DFT results

Q: What does EV93 give for the (010) surface plane of ordered In0.8Al0.2P0.4Sb0.6 [Cm, monoclinic] (d_slab = 8.7 Å)?
A: The conduction band minimum below the vacuum level is 3.33 eV.

Q: What does hybrid DFT (HSE06) give for the (010) surface plane of SrTlO2Br [P2_1/m, monoclinic] (d_slab = 4.4 Å)?
A: The conduction band minimum below the vacuum level is 2.75 eV.

Q: What does hybrid DFT (HSE06) give for the (010) surface plane of ordered In0.25Ga0.75P0.25As0.75 [P1, triclinic] (d_slab = 8.1 Å)?
A: The conduction band minimum below the vacuum level is 3.72 eV.

Q: What does GAM give for the (100) surface of Ca2CdAs2 [Cmc21] (8.6 Å film)?
A: The conduction band minimum below the vacuum level is 3.45 eV.

Task: estimate the DFT (LDA) result for the (10-10) surface plane of MgPb3S2Se2 [R-3m, rhombohedral] (d_slab = 3.6 Å).
Answer: conduction band minimum below the vacuum level 4.50 eV

Q: What does DFT (r2SCAN) give for the (11-20) surface plane of NaIBr2 [P6_3/mmc, hexagonal] (d_slab = 6.9 Å)?
A: The conduction band minimum below the vacuum level is 4.37 eV.

Q: What does hybrid DFT (HSE06) give for the (100) surface of Be2SnGeP4 [I-4] (13.2 Å film) (remark: doubtful: the cells may differ in a second way, such as a distortion that only some of them made, so their differences needn't come from the stated change)?
A: The conduction band minimum below the vacuum level is 4.88 eV.

Task: estimate the DFT (LDA) result for the (10-10) surface plane of ordered PbSnS1.5Se0.5 [R-3m, rhombohedral] (d_slab = 3.6 Å).
Answer: conduction band minimum below the vacuum level 4.36 eV

Q: What does r²SCAN+D3(BJ) give for an ultrathin sheet of PuBr3 [Cmcm, orthorhombic] (layer count 2)?
A: The conduction band minimum below the vacuum level is 5.45 eV.

Task: estimate the DFT (PBEsol) result for the (001) surface plane of SrHN [Cmcm, orthorhombic] (d_slab = 10.8 Å).
Answer: conduction band minimum below the vacuum level 1.41 eV

Task: estimate the DFT (PBEsol) result for the (110) surface plane of chalcopyrite In0.5Ga0.5Sb (d_slab = 11.2 Å).
Answer: conduction band minimum below the vacuum level 4.01 eV

Q: What does hybrid DFT (HSE06) give for the (010) surface plane of ordered In0.25Al0.75P0.75As0.25 [Cm, monoclinic] (d_slab = 6.0 Å)?
A: The conduction band minimum below the vacuum level is 4.77 eV.

Task: estimate the hybrid DFT (HSE06) result for the (110) surface plane of BaYAgSe3 [Cmcm, orthorhombic] (d_slab = 8.1 Å).
Answer: conduction band minimum below the vacuum level 2.55 eV

Q: What does r²SCAN+D3(BJ)-ATM give for the (001) surface plane of BaTiO3 [C2/c, monoclinic] (d_slab = 11.9 Å)?
A: The conduction band minimum below the vacuum level is 1.37 eV.
When BaTiO3 (phase not stated) is measured, the electron affinity is 3.82 eV (conduction band minimum relative to vacuum).

Task: estimate the vdW-DF-cx result for the (001) surface of In2HfCl2Br4 [C2/m] (11.9 Å film).
Answer: conduction band minimum below the vacuum level 3.69 eV

Task: estimate the WC result for the (110) surface plane of ordered ZnSe0.5Te0.5 [I-42d, tetragonal] (d_slab = 6.2 Å).
Answer: conduction band minimum below the vacuum level 3.64 eV

Task: estimate the hybrid DFT (HSE06) result for the (001) surface of GeSi2O6 [C2/c] (9.0 Å film).
Answer: conduction band minimum below the vacuum level 5.25 eV

Q: What does r²SCAN-L give for the (110) surface of AlVO4 [Cmcm] (13.6 Å film)?
A: The conduction band minimum below the vacuum level is 6.31 eV.

Task: estimate the DFT (LDA) result for the (11-20) surface plane of LaSF [P-6m2, hexagonal] (d_slab = 16.4 Å).
Answer: conduction band minimum below the vacuum level 3.69 eV

Task: estimate the hybrid DFT (HSE06) result for an ultrathin sheet of CaZnAsCl.
Answer: conduction band minimum below the vacuum level 3.47 eV

Q: What does DFT (PBEsol) give for the (001) surface plane of SrGeN2 [P2_1/c, monoclinic] (d_slab = 13.1 Å)?
A: The conduction band minimum below the vacuum level is 1.81 eV.

Q: What does HSE12s give for a sheet of WSSe [Pmma] (4 layers)?
A: The conduction band minimum below the vacuum level is 3.87 eV.

Q: What does DFT (PBEsol) give for the (100) surface plane of trirutile-type Li2GeF6 (d_slab = 9.2 Å)?
A: The conduction band minimum below the vacuum level is 4.75 eV.

Q: What does hybrid DFT (HSE06) give for the (010) surface plane of Sr2HfPbO6 [P2_1/c, monoclinic] (d_slab = 5.9 Å)?
A: The conduction band minimum below the vacuum level is 2.70 eV.